DFT results

With r²SCAN with semicore states, we obtain for an O atom (bonded to 1 In, 1 Ga and 2 Zn at 1.93 to 2.28 Å) in a-InGaZnO4 (defect-free quenched configuration #1) (remark: such values missed their lab check; a learned potential made the glass) a ¹⁷O quadrupole coupling constant (C_Q) of -1.70 MHz.